CrFe2Pt9 in P4/mmm, No. 123, neutral point defect v_Fe, periodic cell with 48 atoms by DFT (PBEsol) (remark: not the ground state) => density of electronic states g(E) within roughly 0.4 eV on either side of the Fermi level 1.082 states/eV per atom, spin polarisation near the Fermi level 1.98 %, net magnetic moment of the simulation cell (spin only) 41.09 Bohr magnetons, maximum atom-resolved spin moment 3.338 Bohr magnetons
Y2Ge in P31m, As substituting for Ge (site 2 of 2), 1 in 9 by r2SCAN meta-GGA => density of electronic states g(E) within roughly 0.4 eV on either side of the Fermi level 1.092 states/eV per atom
In3Sn in Pm-3m by optB86b-vdW (remark: doubtful) => density of electronic states g(E) within roughly 0.4 eV on either side of the Fermi level 0.544 states/eV per atom
L12 Ni3Sn in Pm-3m, No. 221, point defect Ir_Ni, with 4.17% iridium by HSE06 hybrid DFT => density of electronic states g(E) within roughly 0.4 eV on either side of the Fermi level 0.526 states/eV per atom
Sc2SeS in R3m, neutral Sc vacancy (site 2 of 2), 52-atom cell by r2SCAN meta-GGA (remark: doubtful: the average over energy may be far from the value at the Fermi level itself, and can even change the other way) => density of electronic states g(E) within roughly 0.4 eV on either side of the Fermi level 0.335 states/eV per atom
Ca2Cu3ZnGa4 in P-4m2, No. 115, neutral point defect Ca_Ga (site 2 of 3), periodic cell with 30 atoms by r²SCAN-L => density of electronic states g(E) within roughly 0.4 eV on either side of the Fermi level 0.420 states/eV per atom
Cu2Al3 in P-3m1 by SCAN => density of electronic states g(E) within roughly 0.4 eV on either side of the Fermi level 0.250 states/eV per atom
Ti4TaV3C4 in R3m, neutral C vacancy (next to 3 Ti and 3 V), 24-atom cell by HISS (remark: doubtful: the average over energy may be far from the value at the Fermi level itself, and can even change the other way) => density of electronic states g(E) within roughly 0.4 eV on either side of the Fermi level 0.476 states/eV per atom